{"compound": "FrAu3S2", "space_group": "P-3m1", "system": "on the lattice of FrAg3S2", "method": "hybrid DFT (HSE06)", "calculated band gap [eV]": 2.44}
{"compound": "HgCu2Bi", "space_group": "Pmmn, No. 59", "method": "WC", "cell volume per atom [A^3/atom]": 19.4}
{"compound": "BaSr2Mg", "space_group": "P4/mmm, No. 123", "method": "hybrid DFT (HSE06)", "elastic constant C13 [GPa]": 10.36, "elastic constant C33 [GPa]": 19.31, "elastic constant C44 [GPa]": 9.09, "Poisson's ratio (Voigt–Reuss–Hill average)": 0.251, "longitudinal wave speed cL in a polycrystal [km/s]": 2.845, "polycrystalline transverse sound velocity [km/s]": 1.640}
{"compound": "Ba4Cu2AsP", "space_group": "P2/m, No. 10", "method": "DFT (PBEsol)", "Debye temperature from elastic constants [K]": 164.3}
{"compound": "KNaZr2O6", "space_group": "Cm, No. 8", "method": "hybrid DFT (HSE06)", "heat of formation [eV per atom]": -2.57}
{"compound": "Ti4IrZn3", "space_group": "P4/mmm, No. 123", "method": "BEEF-vdW", "heat of formation [eV per atom]": -0.34}
{"compound": "Sc2NiGa", "space_group": "P4/mmm, No. 123", "method": "DFT (r2SCAN)", "remark": "doubtful: two programs disagree under PBEsol", "Drude plasma energy ħω_p along the c axis [eV]": 3.363, "bulk resistivity × MFP, c direction [10⁻¹⁶ Ω m²]": 19.45}
{"compound": "aluminum niobate (AlNbO4)", "space_group": "Cmmm, No. 65", "method": "DFT (PBEsol)", "min. optical phonon freq. at Γ (imag. as negative) [cm-1]": -50.16, "mean high-frequency relative permittivity": 5.164, "directionally averaged long-wavelength refractive index": 2.272}
{"compound": "RuAl2", "space_group": "Fddd", "system": "-0.5% biaxial strain in the (100) plane", "method": "WC", "remark": "doubtful: the gap is so narrow that the bands may be crossed or inverted", "calculated Eg^dir [eV]": 1.227}
{"compound": "InAu2Sb", "space_group": "Pm, No. 6", "method": "hybrid DFT (HSE06)", "mean density of states in a window of roughly ±0.2 eV centred on EF [states/eV per atom]": 0.327, "average electron speed at the Fermi level [10⁵ m/s]": 10.80}
{"compound": "Sr3PCl3", "space_group": "Pm-3m", "method": "DFT (PBEsol)", "remark": "without LO-TO splitting", "maximum zone-center phonon frequency (no LO-TO splitting) [cm-1]": 227}
{"compound": "ScZrRuRh", "space_group": "P4mm", "method": "DFT (PBEsol)", "G_Hill [GPa]": 69.71, "E_VRH [GPa]": 184.0, "elastic constant C11 [GPa]": 279.9, "elastic constant C12 [GPa]": 120.7, "elastic constant C13 [GPa]": 113.3, "elastic constant C33 [GPa]": 277.1}